DFT results

Formula  Symmetry  Method  Calculated max. energy gap near EF [eV]  Calculated HOMO-LUMO gap [eV]
ScSb5Se3Te6  P1  evGW0@r2SCAN  0.757  0.757